Computed values

PBEsol ΔSCF on r²SCAN+rVV10 geometries run on monoclinic ZrO2(-111) hydroxylated to 4.5 bridged OH groups/nm², surface Zr atom (bonded to 6 O, and to O of the adsorbate; 1.7 Å below the adsorbate-free surface's top heavy atom; one of 2 alike) beside the adsorbed product of the step OH* + CF3COOH → O2CCF3* + H2O, coverage 0.75 per nm² (remark: its lab check passed, but had no case like this; its calibration, in a metal, may not carry over; the product may have lower forms; less sure for a transition metal in a compound) finished: Zr 3d5/2 XPS binding energy referred to the vacuum level of the surface before adsorption and calibrated to a single measured peak = 185.91 eV